Q: What does HSE06 give for Ba<sub>2</sub>O<sub>2</sub>Te [No. 12] (remark: without LO-TO splitting)?
A: The ω<sub>max</sub>(Γ) is 933 cm⁻¹.

Q: What does PET-OMat-S+D3(BJ) (machine-learned potential) give for SbGaSSe<sub>2</sub> [No. 160] (remark: without LO-TO splitting)?
A: The ω<sub>max</sub>(Γ) is 390 cm⁻¹.